orthorhombic Ag5CuSn2 intermetallic [Pmm2] (+3% isotropic strain within the (001) plane) was studied in DFT-PBEsol (remark: doubtful), where its strain-induced change in total energy equals 12.34 meV per atom.

orthorhombic vanadium manganese oxide VMn3O8 [Pmmm] was studied in DFT-PBE, where its distance from O to its farthest first-shell neighbor equals 1.930 Å.

orthorhombic magnesium iron fluoride MgFeF4 [Cmmm] (uniaxial strain ∥ [001]: -2.25%, transverse dimensions constant) was studied in rSCAN, where its max. atomic spin moment ms equals 3.725 μB and its applied uniaxial stress (σ > 0 for tension) equals -4.017 GPa.

δ-tungsten mononitride [P-6m2] (-2.25% isotropic strain within the (0001) plane) was studied in DFT-PBEsol, where its near-Fermi-level density of states (DOS, window half-width ≈ 0.2 eV) equals 0.494 states/eV per atom, its ⟨vF⟩ equals 7.438 10⁵ m/s, its strain-induced change in total energy equals 21.55 meV per atom and its ⟨σ∥⟩ (tension positive) equals -16.57 GPa.